α-AlF₃(01-12), six-coordinated site, reaction AlCl* + F* + SiCl4(g) → AlCl2* + SiFCl3(g) at a top Al atom (originally bonded to 6 F), 1.92 nm² surface cell by ωB97M-V//r2SCAN+rVV10 (remark: not checked against measurements; a state may be metastable) → reaction energy of the ligand's uptake 0.33 eV
F-terminated bixbyite Y₂O₃(111) (3.1 F nm⁻²), reaction Y* + PMe3(g) → Y(PMe3)* at a top Y atom (originally bonded to 3 O and 3 F), 1.94 nm² surface cell by HSE06-D3(BJ)//r2SCAN+rVV10 (remark: not checked against measurements; a state may be metastable) → reaction energy of the ligand's uptake -0.91 eV